reaction Rh(EtCp)(CO)2* + O* → Rh(EtCp)(CO)* + CO2* on Rh(111) precovered with 7.6 O per nm², surface cell area 1.57 nm² / optB88-vdW//rev-vdW-DF2 (remark: the same calculation in rev-vdW-DF2 missed its lab check on clean surfaces' barriers; the layer rearranges into a higher form than its reference, and a lower one may exist; the layer has a lower arrangement that the search missed; the search may have missed a lower arrangement of the layer) / ΔE‡ from the separately adsorbed reactants 0.95 eV
reaction Pt(MeCp)* + O* → Pt* + cyclo[C(CH3)(O)CHCHCHCH]* on Pt(111) / rev-vdW-DF2 (remark: this method missed its lab check; the saddle is only one stage's, and another may be higher; the barrier may be too low, as DFT didn't follow the whole path; DFT didn't follow the whole path) / ΔE‡ from the separately adsorbed reactants 1.37 eV